Calculated properties

1. YNa<sub>3</sub>F<sub>6</sub> (No. 146): r²SCAN, at 0 K, by one route spontaneous polarization P<sub>s</sub> 28.4 μC cm⁻²
2. YNi3B2 (P6/mmm): r²SCAN+rVV10 ρ 7.25 g/cm3, ΔE vs. competing phases 64 meV/atom, cohesive energy per atom 5.75 eV per atom, total density of states (TDOS) at E<sub>F</sub> 0.61 per eV per atom
3. FeInO3 (R3m): r2SCAN ρ 6.18 g/cm3, ΔE vs. competing phases 24 meV/atom, cohesive energy per atom 4.86 eV per atom
4. SnSr<sub>2</sub>O<sub>4</sub> (No. 64): r2SCAN hole effective mass in the heaviest direction 9.59 m₀, separation ΔE between the top valence band and the next lower band at the hole band edge 0.19 eV, smallest vertical gap to the next band up among states near the conduction band edge 2.09 eV, minimum VB1–VB2 splitting over states near the VBM 0.00 eV